| Formula | Space group | Case | Functional | Remark | Result |
|---|---|---|---|---|---|
| chromium fluoride CrF$_{3}$ | R$\bar{3}$c | 600 K | r2SCAN+U | - | a-axis phonon thermal conductivity κ$_{ph}$ 7.5 W/m-K; κ$_{L}$,b 7.5 W/m-K; LTC along the c-axis 12 W/m-K |
| GeLu$_{2}$O$_{5}$ | Pnma | 600 K | r²SCAN | - | a-axis phonon thermal conductivity κ$_{ph}$ 3.6 W/m-K; κ$_{L}$,b 6.0 W/m-K; LTC along the c-axis 3.8 W/m-K |
| indium gallium nitride InGa$_{3}$N$_{4}$ | P3m1 | mobile holes (h⁺) | r2SCAN with spin–orbit coupling | The undoped crystal's own electrons and holes change the coefficient by 10 μV/K or more up to 10¹⁸ per cm³ at 900 K, and the second set's often at heavier doping and lower temperature too. Those values hang on the gap, and on giving electrons and holes the same relaxation time. r2SCAN usually makes a gap too narrow. HSE06 gives these bands a gap of 1.85 eV | absolute Seebeck coefficient S(T = 600 K) at doping level N = 1e+18 cm⁻³ 690 uV/K; absolute Seebeck coefficient S(T = 600 K) at doping level N = 1e+19 cm⁻³ 492 uV/K; absolute Seebeck coefficient S(T = 600 K) at doping level N = 1e+20 cm⁻³ 294 uV/K; absolute Seebeck coefficient S(T = 600 K) at doping level N = 1e+21 cm⁻³ 98 uV/K |
| γ-CoO$_{6}$V$_{2}$ | P$\bar{1}$ | - | r2SCAN+U | - | energy above the convex hull 0.0 meV atom⁻¹; density 4.28 g/cm3 |
| AlH3 | Cmcm | at 300 K | r²SCAN | - | κ$_{L}$ ∥ a (within one 100 nm grain) 20 W/m-K; intragranular κ$_{lat}$ along the b axis (grain size 100 nm) 17 W/m-K; grain-interior phonon thermal conductivity parallel to c at 100 nm grain size 30 W/m-K |
| Al$_{3}$Ca$_{3}$O$_{14}$SbSi$_{2}$ | P321 | - | r²SCAN | signs depend on the cell's orientation | optical-phonon contribution to the Pockels tensor element r$_{11}$ 0.82 pm/V; optical-phonon contribution to the Pockels tensor element r$_{41}$ 0.32 pm/V |
| La2TiVO6 | P21/c | - | r2SCAN+U and HSE06 | - | electronic contribution to the dielectric constant 6.01; ionic contribution to the dielectric constant 22.6; index of refraction 2.45; birefringence δ 0.015; sub-bandgap reflectance 0.177; electronic contribution to the polarizability 18.6 Å³ per formula unit |
| orthorhombic InO$_{4}$V | - | mobile holes (h⁺) | r2SCAN with spin–orbit coupling | - | absolute Seebeck coefficient S(T = 600 K) at doping level N = 1e+18 cm⁻³ 776 uV/K; absolute Seebeck coefficient S(T = 600 K) at doping level N = 1e+19 cm⁻³ 578 uV/K; absolute Seebeck coefficient S(T = 600 K) at doping level N = 1e+20 cm⁻³ 383 uV/K; absolute Seebeck coefficient S(T = 600 K) at doping level N = 1e+21 cm⁻³ 210 uV/K |
| MnFe2F6 | P42/mnm | - | r2SCAN+U | - | atomic volume 12.6 A^3/atom |
| Cu$_{3}$NbSSe$_{3}$ | R3m | 600 K | r²SCAN | - | κ$_{L}$ 2.3 W/m-K; k$_{L}$ (no isotope scattering) 2.3 W/m-K; lattice contribution to the thermal conductivity with 100 nm grains 1.6 W/m-K; phonon thermal diffusivity 1.2 mm²/s; C$_{V}$/V 1.84 MJ/(m³ K); heat-capacity-weighted phonon–phonon linewidth in per cent of frequency 5.3 |
| SrIn3 | P63/mmc | In 3d5/2 core level | HSE06 | - | BE relative to E$_{F}$ 441.13 eV |
| scandium gallium sulfide ScGaS$_{3}$ | Pnma | 300 K | r²SCAN | - | cubic anharmonicity of the forces at classical thermal amplitudes as a percentage of the harmonic term 18; percentage share of four-phonon interactions in the scattering of heat-conducting phonons 6; off-diagonal contribution to lattice thermal conductivity in percent 2 |